| compound | space group | system | functional | remark | result | experiment |
|---|---|---|---|---|---|---|
| Al3In2GaTe2Se4 | - | sheet | GGA-PBEsol | - | hole effective mass (harmonic mean over directions) 2.063 m₀; ΔE_mix vs. isostructural 2D In5GaTe2Se4 and 2D Al5GaTe2Se4 -6.570 meV/atom | - |
| NiIn4 | Ccce | - | GGA-PBEsol | without LO-TO splitting | highest optical phonon frequency at Γ 193 cm^-1 | - |
| InGaSeS | P3m1 | - | PET-OMat-S+D3(BJ) (machine-learned potential) | - | formation enthalpy -0.56 eV/atom | - |
| BN (110) surface | F-43m | 7.7-Å-thick slab | GGA-PBEsol | - | electron affinity 4.27 eV | BN (cubic, F-43m): electron affinity = -0.3 eV |
| 6H-ZnS (10-10) surface | P63mc | 4.4-Å-thick slab | GGA-PBEsol | - | electron affinity 4.18 eV | ZnS (phase not stated): electron affinity = 3.9 eV (300 K) |
| Ga4AlAs5 | Imm2 | - | r²SCAN | - | atomic volume 22.8 Å3/atom | - |
| HfO2 | Pca21 | (100) surface, 5.2 Å film | GGA-PBEsol | - | electron affinity 3.37 eV | HfO2 (phase not stated): electron affinity = 2.5 eV |
| In2PAs | Pmn21 | - | PET-OMAD-S (machine-learned potential) | - | atomic volume 26.8 Å3/atom | - |
| BiInSe3 | - | neutral In antisite on the Bi site (In_Bi) in a sheet, 35-atom supercell | HSE06@PBE | doubtful | ionization potential (IP) 6.23 eV | - |
| ZrTiPd2Si4 | Pm | neutral vacancy on the Si sublattice (V_Si) (site 2 of 4), supercell size: 32 atoms, reference: pure elements | GGA-PBEsol | - | formation energy E_f 0.96 eV | - |
| Co5Pt4Pd | P4/mmm | - | MACE-MPA-0 (machine-learned potential) | - | C44 133.4 GPa | - |
| GaTe | R3m | isolated sheet, thickness 1 layer | rev-vdW-DF2 | - | ionization potential (IP) 5.51 eV | GaTe (C2/m): ionisation energy = 4.95 eV |
| Cd8S4Se3Te | Pm | - | r2SCAN+D4 | - | formation enthalpy -0.76 eV/atom | - |
| MgCdZnO3 | P3m1 | - | HSE06@PBE | - | computed direct band gap 2.547 eV | - |
| LiPbOI (010) surface | C2/m | 4.1-Å-thick slab | GGA-PBE | - | electron affinity 2.19 eV | - |
| HfSnO4 (001) surface | P2/c | 7.9-Å-thick slab | PBE+rVV10L | - | ionization potential (IP) 5.97 eV | - |